Simulation summary

With r2SCAN, we obtain for MgCdPd₃Si (space group R3m) (+1.6% uniaxial deformation along [1-100]) a cell parameter along the c axis of 11.21 angstrom, a volumetric mass density of 8.231 g/cc, a ⟨dNN⟩ of 2.563 angstrom, a shortest Si nearest-neighbour distance of 2.447 angstrom, a first-shell Si bond distance (max.) of 2.457 angstrom and a mean transverse normal strain of -0.452 %.
With r2SCAN, we obtain for Sr4BaS5 (space group I4/mmm) (on the lattice of Sr4PbS5) a lowest zone-center optical phonon frequency (negative if imaginary) of 47.20 cm-1, an average high-frequency dielectric constant of 4.397, a long-wavelength index of refraction (isotropic average) of 2.097 and a Δn (ne − no) of -0.004.
Calculations on HfZr₂S₆ (space group C2/m) with WC (remark: doubtful: it includes the strain energy of another functional's geometry) yield a mixing enthalpy with respect to C2/m ZrS₂ and C2/m HfS₂ of -0.392 meV atom⁻¹.
Calculations on AgAlSiSe4 (space group I-4) (-2% uniaxial strain along [001]) with HSE06+BSE yield a refractive index at λ = 589 nm from the Bethe–Salpeter equation of 2.833.
Calculations on YNiAs (space group P6₃/mmc) with PBEsol+DMFT yield a largest lasting magnetic moment of any d shell in the paramagnetic regime of 0.000 μ_B, a highest instantaneous on-site magnetic moment of the d electrons of 0.966 μ_B and a quasiparticle mass renormalization of 1.083.
Calculations on Ag₂ZnPbTe₄ (space group I-42m) with HSE06 yield a mean atomic volume of 33.2 Å³/atom.
With r2SCAN, we obtain for Rh₃CuTi₄ (space group P4/mmm) (remark: without LO-TO splitting) a highest optical phonon frequency at Γ of 284 cm-1.
Calculations on Ag2ThBr6 (space group P-31m) with BEEF-vdW yield a heat of formation of -1.34 eV atom⁻¹.
Calculations on gallium nitride (GaN) (space group R3m) (+0.8% (0001) biaxial strain) with HSE06 yield a theoretical band gap of 2.95 eV. When unstrained GaN (2H, P63mc) is measured, the band gap is 3.4 eV.
Calculations on Nb₂RuZn (space group P4/mmm) with PBEsol yield a DOS within ~0.4 eV of EF of 0.767 states/eV per atom and a max. Γ phonon freq. (computed cell) of 231.7 cm-1.
Calculations on HfCu (space group P4/nmm) (keeping the HfPd lattice) with HISS yield a theoretical band gap of 0.00 eV.
Calculations on Ga₂NSb (space group Pmc2₁) (under 4 GPa pressure) with SOGGA yield a DOS within ~0.2 eV of EF of 0.232 states/eV per atom.
Calculations on Rb₂SeCl₄I₂ (space group I4/mmm) with PBEsol yield a max. Γ phonon freq. (computed cell) of 262.1 cm-1.
With r2SCAN, we obtain for CdPbSn₂Te₄ (space group P2/m) a volumetric mass density of 6.946 g/cc, a ⟨dNN⟩ of 3.142 angstrom, a lattice parameter a of 7.738 angstrom, a length of lattice vector b of 4.495 angstrom, a cell parameter along the c axis of 7.784 angstrom and a β angle of the conventional unit cell of 109.5 °.
Calculations on La₄Se₃SAt₄ (space group Cm) with r2SCAN+D3(BJ) yield a hole effective mass (harmonic mean over directions) of 0.692 m_e, a max. Γ phonon freq. (computed cell) of 240.4 cm-1 and a mixing enthalpy with respect to R-3m LaSAt and R-3m LaSeAt of 4.885 meV atom⁻¹.
Calculations on CsCaP (space group P4/nmm) with PBEsol yield a low-frequency dielectric constant of 12.9.
Calculations on HfRe (space group Pm-3m) (keeping the TiRe lattice) with HSE06 yield a DOS within ~0.2 eV of EF of 0.482 states/eV per atom and a mean Fermi speed of 9.877 10⁵ m/s.
With r2SCAN, we obtain for LaY2Cd (space group P4/mmm) a ρ0λ within the basal plane of 13.05 10⁻¹⁶ Ω m² and a c-axis resistivity–mean free path product of 20.28 10⁻¹⁶ Ω m².
Calculations on LaCo₂Al (space group R-3m) (keeping the LaPd₂Al lattice) with HSE12s yield a total magnetic moment per atom of 1.02 Bohr magnetons per atom.
Calculations on Cu₂TeBr₆ (space group R-3) (-2.4% uniaxial deformation along [1-100]) with HSE06+D3 (remark: doubtful: the cell may not be fully relaxed) yield a cell parameter along the c axis of 19.94 angstrom, a volumetric mass density of 4.592 g/cc and a mean transverse normal strain of 0.256 %.
Calculations on ZnGa₂SnN₄ (space group Pmm2) with r2SCAN yield a lattice parameter a of 3.281 angstrom, a length of lattice vector b of 6.549 angstrom, a cell parameter along the c axis of 4.634 angstrom, a volumetric mass density of 6.330 g/cc, a ⟨dNN⟩ of 1.964 angstrom and an average distance from Ga to its 4 nearest neighbors of 1.968 angstrom.
Calculations on Al₂Ge (space group P6₃/mmc) with rVV10 yield a DOS within ~0.2 eV of EF of 0.280 states/eV per atom.
Calculations on Cu₂TlBSe₄ (space group I-4) with HSE06 yield a theoretical lowest direct bandgap of 1.022 eV.
Calculations on CaSiAs₂ (space group I-42d) with HSE06 (remark: without LO-TO splitting) yield a highest optical phonon frequency at Γ of 423 cm-1.